Simulation summary

When the (0001) facet of Sc-Zr compound Sc3Zr [P6_3/mmc, no. 194] (film 5.1 angstroms in thickness) is calculated with r2SCAN meta-GGA, the average DOS within approximately ±0.2 eV of the Fermi level is 1.732 states/eV per atom.
When the (10-11) facet of AlB2-type CrB2 (film 3.9 angstroms in thickness) is calculated with DFT (PBEsol), the average DOS within approximately ±0.2 eV of the Fermi level is 0.487 states/eV per atom, the near-EF spin polarization is 12.40 % and the highest spin moment of any atom is 0.691 Bohr magnetons.
When the (010) surface of Hf2ZrRhAu2Al3 [Amm2] (11.6 Å film) is calculated with r2SCAN meta-GGA, the average DOS within approximately ±0.2 eV of the Fermi level is 0.483 states/eV per atom.
When the Ba-Pt-Au compound Ba6Pt2Au [P-31m, no. 162] is calculated with HSE06 hybrid DFT, the average DOS within approximately ±0.2 eV of the Fermi level is 0.577 states/eV per atom.
We ran HSE06 hybrid DFT on the (10-10) facet of Ba-Pt-Al compound Ba2Pt2Al [R-3m, no. 166] (film 6.3 angstroms in thickness) and found that its average DOS within approximately ±0.2 eV of the Fermi level is 0.515 states/eV per atom.
When the (100) facet of Mg-Zr-Ag compound MgZrAg [P4/nmm, no. 129] (film 11.5 angstroms in thickness) is calculated with rMS-RPBEl, the average DOS within approximately ±0.2 eV of the Fermi level is 0.621 states/eV per atom.
When the (10-10) facet of lanthanum bismuth selenide La3BiSe2 [P-3m1, no. 164] (film 11.4 angstroms in thickness) is calculated with SCAN+rVV10, the average DOS within approximately ±0.2 eV of the Fermi level is 0.584 states/eV per atom.
We ran HSE06 hybrid DFT on the (110) facet of Sc-Hf-Ga compound Sc2HfGa [P4/mmm, no. 123] (film 4.5 angstroms in thickness) and found that its average DOS within approximately ±0.2 eV of the Fermi level is 0.642 states/eV per atom.
When the (100) facet of Mg-Pt-In compound MgPtIn [I4mm, no. 107] (film 8.7 angstroms in thickness) is calculated with HSE06 hybrid DFT, the average DOS within approximately ±0.2 eV of the Fermi level is 0.278 states/eV per atom.
We ran r2SCAN+D3(BJ) on the (010) facet of Ta4CN [C2/m, no. 12] (film 6.2 angstroms in thickness) and found that its average DOS within approximately ±0.2 eV of the Fermi level is 0.710 states/eV per atom.
We ran MS-PBEl on the (11-20) facet of tungsten aluminum nitride WAlN2 [P3m1, no. 156] (film 7.5 angstroms in thickness) and found that its average DOS within approximately ±0.2 eV of the Fermi level is 0.191 states/eV per atom.
When a (100)-oriented film of yttrium indium gallium nitride YInGaN3 (~11 Å thick, indexed on the ordered crystal's axes, outermost N replaced by As) is calculated with mBEEF, the average DOS within approximately ±0.2 eV of the Fermi level is 0.086 states/eV per atom.
When the Pt-Cu-Zn compound PtCu3Zn [C2/m, no. 12] is calculated with DFT (PBEsol), the average DOS within approximately ±0.2 eV of the Fermi level is 0.332 states/eV per atom.
We ran r2SCAN+D3(BJ)+SOC on the (10-10) surface of Sc3RhAl3Sn2 [P-62m] (18.0 Å film) and found that its average DOS within approximately ±0.2 eV of the Fermi level is 0.376 states/eV per atom.
When the (010) facet of ordered Si1.5Ge0.5C [Cm, no. 8] (film 9.3 angstroms in thickness) is calculated with DFT-LDA, the average DOS within approximately ±0.2 eV of the Fermi level is 0.233 states/eV per atom.
We ran r2SCAN meta-GGA on the (110) surface of Mg2ScZn [P4mm] (4.4 Å film) and found that its average DOS within approximately ±0.2 eV of the Fermi level is 0.714 states/eV per atom.
We ran DFT (PBEsol) on the (10-10) facet of Fe-Co-Pt-Ni compound Fe2Co2PtNi [P-3m1, no. 164] (film 14.0 angstroms in thickness) and found that its average DOS within approximately ±0.2 eV of the Fermi level is 0.784 states/eV per atom, its near-EF spin polarization is -54.10 % and its highest spin moment of any atom is 2.947 Bohr magnetons.
We ran DFT (PBEsol) on the (10-10) facet of In3PAs2 [P-3m1, no. 164] (film 13.7 angstroms in thickness) and found that its average DOS within approximately ±0.2 eV of the Fermi level is 0.512 states/eV per atom.
We ran DFT (PBEsol) on the (101) facet of SmB2C2 [P4/mbm, no. 127] (film 6.1 angstroms in thickness) and found that its average DOS within approximately ±0.2 eV of the Fermi level is 1.736 states/eV per atom, its near-EF spin polarization is 93.01 % and its highest spin moment of any atom is 5.419 Bohr magnetons.
We ran LDA+SOC on the (110) surface of ScZrP2 [P4/mmm] (7.9 Å film) and found that its average DOS within approximately ±0.2 eV of the Fermi level is 0.303 states/eV per atom.
We ran SOGGA on the yttrium niobium silicide YNbSi [P4/nmm, no. 129] and found that its average DOS within approximately ±0.2 eV of the Fermi level is 1.039 states/eV per atom.
We ran r2SCAN+D3(BJ) on the (10-10) surface of Cu11Al [P-62m] (7.6 Å film) (remark: doubtful) and found that its average DOS within approximately ±0.2 eV of the Fermi level is 0.383 states/eV per atom.
When the (100) facet of barium palladium gallium antimonide BaPd2GaSb [P4/nmm, no. 129] (film 6.9 angstroms in thickness) is calculated with r2SCAN meta-GGA, the average DOS within approximately ±0.2 eV of the Fermi level is 0.806 states/eV per atom.
When the (10-10) facet of In-Bi compound In5Bi [R32, no. 155] (film 6.6 angstroms in thickness) is calculated with HSE12s (remark: doubtful: the cells may differ in a second way, such as a distortion that only some of them made, so their differences needn't come from the stated change), the average DOS within approximately ±0.2 eV of the Fermi level is 0.368 states/eV per atom.
We ran vdW-DF-cx on the (110) surface of Mn2CoSb [F-43m] (6.3 Å film) (remark: doubtful) and found that its average DOS within approximately ±0.2 eV of the Fermi level is 1.158 states/eV per atom, its near-EF spin polarization is -15.03 % and its highest spin moment of any atom is 3.171 Bohr magnetons.
When a (110) film of Pd3In2Sb (about 12 Å thick (on the ordered crystal's own axes), with Ga for the outermost In) is calculated with optB88-vdW, the average DOS within approximately ±0.2 eV of the Fermi level is 0.468 states/eV per atom.
We ran r2SCAN meta-GGA on the (110) facet of W-Co-Al compound WCo2Al [P4/mmm, no. 123] (film 3.8 angstroms in thickness) and found that its average DOS within approximately ±0.2 eV of the Fermi level is 0.974 states/eV per atom.
When Pt2NiSi4 [R-3m] is calculated with DFT (PBEsol), the average DOS within approximately ±0.2 eV of the Fermi level is 0.344 states/eV per atom.
When a (10-11)-oriented film of Ti-Ta compound Ti2Ta (roughly 9 Å in thickness, outermost Ti sites occupied by Zr) is calculated with N12-SX, the average DOS within approximately ±0.2 eV of the Fermi level is 0.986 states/eV per atom.
When the (100) facet of Ca-Ga compound CaGa4 [I4/mmm, no. 139] (film 8.6 angstroms in thickness) is calculated with HSE06 hybrid DFT, the average DOS within approximately ±0.2 eV of the Fermi level is 0.328 states/eV per atom.
When the Sc-Au-Cu compound Sc3Au2Cu [P4/mmm, no. 123] is calculated with MVS, the average DOS within approximately ±0.2 eV of the Fermi level is 0.684 states/eV per atom.
When the (100) surface of LaTi2Rh2 [I4/mmm] (8.5 Å film) is calculated with r2SCAN meta-GGA, the average DOS within approximately ±0.2 eV of the Fermi level is 1.293 states/eV per atom.